{"formula": "a Si dangling bond (backed by three O) with added H near the interface of SiO2 on Si(001)", "case": "3.1 Å into the amorphous SiO2 from interface 1", "xc": "HSE06 hybrid DFT", "remark": "one site in one model; shallow levels aren't counted; a lower structure may be missing", "stable charge state throughout the Si band gap [e]": 0.00}